Calculated properties

In$_{5}$AuSe$_{8}$ (P$\bar{4}$2m, tetragonal) by r²SCAN+rVV10 -> mean Bader charge (Au) -0.02 e, mean Bader charge (In) 1.11 e, mean Bader charge (Se) -0.69 e